Calculated properties

When Sn$_{3}$SeTe$_{2}$ (C2/m, #12) is calculated with N12, the volume is 29.8 Å³/atom.